| Formula | Case | Theory | Remark | Result |
|---|---|---|---|---|
| clean (10-10) face of ZnO in the wurtzite structure | etch step *Zn + *OH + HBr(g) → *Zn-Br + H2O(g) (HBr turning OH into H2O; once the site has reacted with 1 HBr), cell area 1.34 nm² | RPBE//r2SCAN+rVV10 | not checked against measurements | relative energy of the separated products (separated reactants = 0) -0.23 eV |
| HfH(NH2)Cl2(ads) → HfH(NH2)Cl(ads) + Cl(ads) on HfN(100) with mixed Hf/N termination | - | optB88-vdW//rev-vdW-DF2 | this method puts whole depositions too far uphill | surface reaction energy ΔE, each adsorbate in its own cell 0.68 eV |
| the reaction HCHO* → HCO* + H* on Rh(111) precovered with 9.9 CO per nm² | 1.01 nm² cell | rev-vdW-DF2 | not checked against measurements | surface reaction energy ΔE, each adsorbate in its own cell -0.23 eV |
| CH2CCH(ads) → CHCCH(ads) + H(ads) on TiN(100) with mixed N/Ti termination | - | r2SCAN+rVV10//rev-vdW-DF2 | not checked against measurements | surface reaction energy ΔE, each adsorbate in its own cell 1.17 eV |
| reaction Si2H6* → 2 SiH3* on Si-terminated tetragonal MoSi2(112) precovered with 4.0 N(CH3)2 per nm² | supercell area of 1.24 nm² | optB88-vdW//rev-vdW-DF2 | not checked against measurements; an adsorbed state may be short-lived | surface reaction energy ΔE, each adsorbate in its own cell -0.38 eV |
| the reaction TiCpCl2* → TiCl2* + (Cp)* on Si-terminated TiSi(210) (axes b < c < a) | - | r2SCAN+rVV10//rev-vdW-DF2 | this method puts whole depositions too far uphill | surface reaction energy ΔE, each adsorbate in its own cell 0.73 eV |
| β-ZrF4(100) decorated with a single ZrF4 unit | ligand transfer F* + Zn(C2H5)2 → C2H5* + ZnF(C2H5), which hands C2H5 to the added Zr atom (originally bonded to 6 F), 1.54 nm² supercell | rev-vdW-DF2//r2SCAN+rVV10 | not checked against measurements; the product has a lower form | ΔEr from isolated reactants to desorbed products 1.50 eV; reaction energy of the product desorption step 1.87 eV |
| CHCNH* → CHCN* + H*, Al/Cu-terminated η2-CuAl(001), axes b < c < a | - | r2SCAN+rVV10//rev-vdW-DF2 | not checked against measurements | surface reaction energy ΔE, each adsorbate in its own cell -0.26 eV |
| elementary step SiH3CH3* → CH3* + SiH3* over the Si termination of NbSi2(10-12) in the presence of preadsorbed bromine (6.5 atoms/nm²) | supercell area of 1.53 nm² | rev-vdW-DF2 | not checked against measurements; the surface itself rearranges; an adsorbed state may be short-lived | surface reaction energy ΔE, each adsorbate in its own cell 0.17 eV |
| CFO(ads) → CF(ads) + O(ads) on the Pt(111) surface | - | rev-vdW-DF2 | not checked against measurements | surface reaction energy ΔE, each adsorbate in its own cell 0.44 eV |
| clean Si(001)-2×1 terminated by a monolayer of As | reaction In (adatom) + As (top layer) → In (top layer) + As (adatom) (an adatom's exchange into the top layer), 2.36 nm² supercell | HSE06-D3(BJ)//r2SCAN+rVV10 | not checked against measurements | energy change of the reaction 0.78 eV |
| amorphous phase of HfAl2O5 | reaction Hf-O + NH3 → Hf-NH2 + H-O of one molecule with one Hf-O bond, one typical site with d(Hf–O) = 2 Å, CN(attacked Hf) = 7 O, CN(leaving O) = 1 Al + 2 Hf, angles at O = 103° and 121° to this bond | rev-vdW-DF2 on r2SCAN+rVV10 geometries | the same calculation in r2SCAN+rVV10 missed its lab check on reaction energies; a learned potential made the glass; other bonds change too; the search is unsure in glasses with a metal; the attacked bond doesn't fully break | reaction energy ΔE referenced to the isolated molecule and the bare glass, negative if favorable 1.74 eV |